First-principles data

formula	space group	theory	remark	net magnetization [μ_B/atom]
Bi8Ni6Sc6Y3CaK3Se3	P3m1	r²SCAN+rVV10	-	0.00
Zr4Hg2N3	R-3m	DFT-PBEsol	-	0.00
Ti3Si2	P63/mmc	DFT-r2SCAN	the magnetic order is undecided	0.00
ReW6MnSe16	Amm2	r²SCAN+rVV10	the magnetic order is undecided	0.08
BiSO3F	P21/m	r²SCAN+rVV10	-	0.00
V5CoLu6O24	F222	r²SCAN+U	-	0.11
Nb34Yb6C39	I4/m	DFT-r2SCAN	-	0.00
Nb8Sr3CsO16	P-1	DFT-r2SCAN	-	0.00
Zn7SnGe8O24	Pm	r²SCANh	-	0.00
MoTa2Si	P42/nbc	DFT-r2SCAN	-	0.00
Nb3GeC2	P63/mmc	DFT-r2SCAN	-	0.00
Nb3SeS4	R3m	DFT-r2SCAN	the magnetic order is undecided	0.09
Li2Pt3As	R-3m	DFT-r2SCAN	-	0.00
Ti4Cu3Te8	P-3m1	DFT-r2SCAN	the magnetic order is undecided	0.00
In2Ba2Te3	R-3m	r²SCAN+rVV10	-	0.00
SnLa2SrF4	R-3m	DFT-r2SCAN	-	0.00
La3AsTe3	R3c	r²SCAN+rVV10	-	0.00
TaNaCs2Se4	Fddd	r²SCAN+rVV10	-	0.00
K3NaTe2O6	P-3	r²SCAN+rVV10	-	0.00
W12In11CuO48	C2/m	r²SCAN+U	the magnetic order is undecided	0.14
AlPtMg2	P63/mmc	DFT-r2SCAN	-	0.00
ThSrSb	I4/mmm	r²SCAN+rVV10	-	0.00
Sc2BaTe4	Pnma	r²SCAN+rVV10	-	0.00
MgNaSb	F-43m	r²SCAN+rVV10	-	0.00
Li2WO4·H2O	Ama2	DFT-r2SCAN	-	0.00
BaZrO3	I4/mcm	DFT-r2SCAN	-	0.00
Bi2SrSe4	R-3m	vdW-DF-cx	-	0.00
D011 nickel trialuminide	-	DFT-r2SCAN	-	0.00
ZnNa2Si5	I-42d	r²SCAN+rVV10	-	0.00
BaAl3O10B3	P213	DFT-r2SCAN	-	0.00
FeSn2(CN)6	P-3	r²SCAN+rVV10	-	0.00
Al2Hf12Ge26O84As2	P1	DFT-r2SCAN	-	0.00